At the r²SCAN level, fcc Ir Σ5 (001) twist grain boundary containing Th (solute concentration at the boundary of 1 atom/0.74 nm²) (remark: not checked against measurements) shows a solute energy at the most stable free-surface site on either side of the fracture, relative to substitutional solution in bulk Ir (negative = segregates) of -5.29 eV.
According to r²SCAN, S segregant at the N-terminated Ir(111)/TiN(111) coincidence interface (areal solute density 1/1.02 nm⁻², commensurate 16:13 surface cells, θ = 13.9°, ε(TiN) = 0.8%, 0.8%) (remark: not checked against measurements; an idealized interface, with no sites tried inside the TiN) has a free-surface segregation energy of a substitutional solute in bulk iridium, segregated to the TiN fracture surface (negative if bound) of -1.97 eV.
At the r²SCAN level, Th at the Ir(111)/TaN(0001) coincidence interface with Ta-terminated WC-type TaN (areal solute density 1/1.02 nm⁻², commensurate 16:13 surface cells, θ = 13.9°, ε(TaN) = 2.7%, 2.7%) (remark: not checked against measurements; an idealized interface, with no sites tried inside the TaN; the host has moments that may be an artifact; the conductor would break within itself first) shows a fracture-surface segregation energy of a solute in Ir, from a bulk substitutional site to the Ir fracture surface, negative if bound of -4.45 eV.
At the r²SCAN level, Ti at the coincidence interface of Ir(111) with β-Si3N4(0001) (one solute atom per 1.60 nm², matched at 25:3 surface cells, rotated by 30°, Si3N4 strained by 3.2% and 3.2%) (remark: not checked against measurements; an idealized interface, with no sites tried inside the Si3N4) shows a fracture-surface segregation energy of a solute in Ir, from a bulk substitutional site to the Ir fracture surface, negative if bound of -0.40 eV.
At the r2SCAN+rVV10 level, the Ir(111)/double-layer graphene coincidence interface containing O (one solute per 0.83 nm² of interface, 13:16 surface-cell match, rotation angle 13.9°, graphene under -0.5% and -0.5% in-plane strain) (remark: not checked against measurements; an idealized interface, with no sites tried inside the graphene) shows a fracture-surface segregation energy of a solute in Ir, from a bulk substitutional site to the Ir fracture surface, negative if bound of -3.94 eV.
At the r²SCAN level, F at the Ir(111)/3C-SiC(111) coincidence interface with Si-terminated SiC (areal solute density 1/0.77 nm⁻², commensurate 4:3 surface cells, θ = 30°, ε(SiC) = 1.9%, 1.9%) (remark: not checked against measurements; an idealized interface, with no sites tried inside the SiC; the conductor would break within itself first; includes a transfer of charge that parted faces wouldn't have) shows a free-surface segregation energy of a substitutional solute in bulk iridium, segregated to the SiC fracture surface (negative if bound) of -7.47 eV.